DFT results

At the DFT (LDA) level, a film with its surfaces parallel to the (100) planes of GaSb (film thickness ~14 Å) shows a theoretical VBM–CBM gap of 0.00 eV.

At the r²SCAN+rVV10 level, Sc4CSeS2 (I4/mmm) shows a theoretical VBM–CBM gap of 0.00 eV.

At the DFT (PBEsol) level, the (10-10) surface of Ca2Au6Sb (P-3m1) (22.0 Å film) shows a theoretical VBM–CBM gap of 0.00 eV.

According to mTASK, ZnBa2NSb (P2_1/m) has a theoretical VBM–CBM gap of 1.39 eV.

At the r²SCAN+D3(BJ)-ATM level, SnCdO3 (R3c) shows a theoretical VBM–CBM gap of 1.53 eV. In experiments on SnCdO3 (perovskite), the band gap is 3.0 eV.

According to HSE06+D3(BJ), Sn3Zr2S3Se7 (Cm) has a theoretical VBM–CBM gap of 0.61 eV.

At the B3LYP level, ordered Ga0.2Al0.8P0.4Sb0.6 (Imm2) shows a theoretical VBM–CBM gap of 1.77 eV.

At the DFT (PBEsol) level, a film with its surfaces parallel to the (11-20) planes of ZrKTe2 (slab thickness of about 8 Å, indexed in the ordered cell, K atoms nearest the surface replaced with Rb) shows a theoretical VBM–CBM gap of 0.00 eV.

At the TASK level, the (0001) surface plane of AlCo2Fe2 (R-3m) (d_slab = 8.3 Å) shows a theoretical VBM–CBM gap of 0.00 eV.

At the HSE06+D3(BJ) level, an atomically thin sheet of SbTeCl (P3m1) (2 ML) shows a theoretical VBM–CBM gap of 0.95 eV.

According to GW (G₀W₀@PBEsol), the (100) surface plane of ordered Cs0.5Li0.5I (P4/nmm) (d_slab = 11.0 Å) has a theoretical VBM–CBM gap of 6.26 eV.

At the HISS+SOC level, the (100) surface plane of BiAgBa (P4/nmm) (d_slab = 12.4 Å) shows a theoretical VBM–CBM gap of 0.31 eV.

According to HSE12s, the (100) surface plane of CaBaSb (P4/nmm) (d_slab = 12.3 Å) has a theoretical VBM–CBM gap of 0.00 eV.

At the hybrid DFT (HSE06) level, the (001) surface of K2SCl6 (C2/m) (11.1 Å film) shows a theoretical VBM–CBM gap of 3.12 eV.

According to HISS, Ni3PdCo (Cm) has a theoretical VBM–CBM gap of 0.00 eV.

At the hybrid DFT (HSE06) level, Ba3RhC3N3 (P63/m) shows a theoretical VBM–CBM gap of 0.96 eV.